Calculated properties

Nb [Fddd] was studied in DFT-PBEsol, where its wavenumber of the lowest-lying optical phonon at the Brillouin zone centre (negative if imaginary) equals 19.67 cm^-1.

chalcopyrite AgTlSe2 was studied in SCAN, where its calculated energy band gap equals 0.00 eV. Experiment gives AgTlSe2 (phase not stated) a band gap of 0.72 eV.